DFT results

La₃ONTe₂ (Pnma, No. 62) by r2SCAN+rVV10 → d_NN(La–N) 2.23 Å, d_NN(La–O) 2.33 Å, d_NN(La–Te) 3.22 Å
mercuric selenide (HgSe) (P6₃/m, No. 176) by r2SCAN+rVV10 → number of electrons in occupied 5d states per Hg atom 9.9, barycentre of the filled part of the Hg 5d band referenced to the Fermi energy -6.91 eV, number of electrons in occupied 4p states per Se atom 4.9, barycentre of the filled part of the Se 4p band referenced to the Fermi energy -2.66 eV
Ba2Mg2B2TeO10 (Cmce) by r²SCAN → C11 159 GPa, C12 50.8 GPa, C13 60.7 GPa, C22 231 GPa, C23 95.5 GPa, C33 228 GPa
La₇Mg (Fm3̄m, No. 225) by r²SCAN → EFG tensor eigenvalue V_zz for Mg 0.00 ×10²¹ V/m²
Ba2MoO4 (Immm) by r2SCAN+U → number of electrons in occupied 5p states per Ba atom 5.9, barycentre of the filled part of the Ba 5p band referenced to the Fermi energy -12.46 eV, number of electrons in occupied 4d states per Mo atom 3.8, barycentre of the filled part of the Mo 4d band referenced to the Fermi energy -4.01 eV, number of electrons in occupied 2p states per O atom 5.1, barycentre of the filled part of the O 2p band referenced to the Fermi energy -3.63 eV
WFeCo₂ (Fm3̄m, No. 225) by r²SCAN → magnetic moment per atom 1.6 μ_B/atom
CaCu (Cmcm) by r²SCAN → EFG tensor eigenvalue V_zz for Ca -0.95 ×10²¹ V/m², (V_xx − V_yy)/V_zz at the Ca site 0.41, Ca NQCC (absolute value) 0.941 MHz, position of the highest-frequency peak in the calcium NQR spectrum 0.198 MHz, EFG tensor eigenvalue V_zz for Cu -3.03 ×10²¹ V/m², (V_xx − V_yy)/V_zz at the Cu site 0.88
MgNi₂As (Cmcm, No. 63) by r²SCAN → formation energy from the elements -0.3 eV per atom
Na₃PO₃S (R3c, No. 161) by r²SCAN → calculated direct band gap 4.73 eV
ordered BaZn₂Ga₀.₅Al₁.₅ (P4̄m2, No. 115) by r²SCAN → average Bader charge of Ba 1.18 e, average Bader charge of Zn -0.75 e, average Bader charge of Ga -0.34 e, average Bader charge of Al 0.33 e
Ca₂NiPd₄As₃ (P4̄m2, No. 115) by r²SCAN → plasma energy 3.36 eV, root-mean-square Fermi velocity 3.76 ×10⁵ m/s, ρλ 17.5 ×10⁻¹⁶ Ω m², minimum plasma frequency 2.23 eV, plasma frequency along the direction where it is highest 3.80 eV, ρ_0λ along the best axis 14.3 ×10⁻¹⁶ Ω m²
KCo(SO₄)₂ (P1̄, No. 2) by r2SCAN+U → number of electrons in occupied 2p states per O atom 4.9, O 2p-band center vs. VBM (occupied states) -2.86 eV